According to r²SCAN+D3(BJ), an isolated sheet of rhombohedral Lu₂PbCl₂ in R3̄m (2 layers thick) has an average nearest-neighbor distance ⟨d_NN⟩ of 2.830 Å, a thickness between the outermost atoms of 15.61 Å and an avg. interlayer spacing of 9.207 Å.

According to DFT-HSE06, the (100) surface plane of tetragonal BaNiRuGe₂ in I4̄m2 (8.1 Å slab) has a calculated VBM–CBM gap of 0.00 eV.

At the DFT-HSE06 level, As_N in trigonal In₆NP₅ in P3m1 (1/4 substitution) shows an energy of substitution of -2.41 eV.

At the DFT-HSE06 level, In_Cd (site 2 of 2) in orthorhombic BeCd₃O₄ in Pmn2₁ (1/12 substitution) shows a calculated largest spacing between adjacent energy levels near the Fermi level of 1.559 eV and a calculated electronic gap between occupied and empty levels of 0.000 eV.

At the DFT-r2SCAN level, the (110) surface of Hf2CrRh in P4/mmm (9.0 Å film) shows a work function Φ of 4.07 eV.

At the DFT (LDA) level, Nᵢ× in monoclinic Ga₃AlN₃P in Pm (32-atom simulation cell) (remark: doubtful) shows a total spin moment m_s of the cell of 0.480 Bohr magnetons and a largest on-site spin moment of 0.071 Bohr magnetons.

At the DFT (LDA) level, the (100) surface plane of tetragonal U₂Ni₂In in P4/mbm (7.4 Å slab) shows a total magnetic moment per atom of 0.54 μ_B/atom.

At the DFT-HSE06 level, Ga_Sn× (site 2 of 3) in tetragonal Sr₂Mg₃GaSn₄ in P4̄m2 (30-atom simulation cell) (remark: doubtful) shows a density of states within about 0.4 eV of the Fermi energy of 0.240 states/eV per atom.

According to r²SCAN+SOC, the (110) surface of B2 VRu in Pm-3m (16.8 Å film) has a density of states within about 0.2 eV of the Fermi energy of 1.329 states/eV per atom.

According to DFT-r2SCAN, Hg_Au (site 1 of 2) in monoclinic Mg₄Pd₅Au₄ in C2/m (doped with 25% mercury) has a density of states within about 0.4 eV of the Fermi energy of 0.314 states/eV per atom.

According to DFT-PBEsol, the (101) surface of W2Co in I4/mcm (9.2 Å film) has a density of states within about 0.2 eV of the Fermi energy of 1.057 states/eV per atom.

According to DFT-HSE06, Bi_Si (site 4 of 4) in monoclinic Ti₄RuNi₃Si₄ in Pm (1/8 substitution) has a density of states within about 0.4 eV of the Fermi energy of 0.426 states/eV per atom.

At the DFT-HSE06 level, the (11-20) surface of Li2BaSrSb2 in P-3m1 (7.2 Å film) shows a CBM depth below vacuum of 2.55 eV.

According to DFT-PBEsol, V_Ti× in tetragonal TiCo₄Al₅ in P4/mmm (40 atoms per supercell, pure elements as reference) has an E_f of 2.22 eV.

At the r²SCAN+rVV10 level, Sb_Sn (site 1 of 3) in hexagonal TiFe₆Sn₆ in P6/mmm (1/18 substitution) (remark: not the ground state; doubtful: it includes the strain energy of another functional's geometry) shows an energy of substitution of 0.16 eV.

According to SG4, Pt_Ag (site 3 of 4) in triclinic ordered AgTe₀.₅S₀.₅ in P1 (1/16 substitution) (remark: doubtful: it includes the strain energy of another functional's geometry) has an energy of substitution of 0.02 eV.

According to DFT (LDA), V_Sn× (site 4 of 4) in monoclinic Sn₅Ge₇ in P2 (24-atom simulation cell) has a density of states within about 0.4 eV of the Fermi energy of 0.276 states/eV per atom.

At the r²SCAN+rVV10+SOC level, a neutral Te vacancy (site 5 of 7) in CdZn6Te7 in R3m (42-atom cell, from the pure elements) (remark: doubtful: it includes the strain energy of another functional's geometry) shows an E_f of 3.49 eV.

According to DFT-HSE06, an isolated sheet of monoclinic TlHCl₂ in P2₁/m (2 layers thick) has a valence band maximum below the vacuum level of 7.32 eV.

According to MACE-MPA-0 (machine-learned potential), rhombohedral LuCuO₂ in R3̄m has an atomic volume of 14.7 Å3/atom.

According to optB88-vdW, I_Cl in tetragonal Sr₂HFCl₂ in P4̄m2 (1/16 substitution) has an energy of substitution of 1.51 eV.

According to MACE-MPA-0 (machine-learned potential), tetragonal HfZrAg in I4mm has a lowest zone-centre optic mode frequency (negative when imaginary) of 104.5 cm^-1.

At the DFT-HSE06 level, orthorhombic Ti₁₅In₆BiAs₂ in Fmmm shows a calculated VBM–CBM gap of 0.00 eV.

According to DFT (LDA), Pb substituting for Ru in Ru2Al3 in I4/mmm (1 in 18) has a density of states within about 0.4 eV of the Fermi energy of 0.258 states/eV per atom.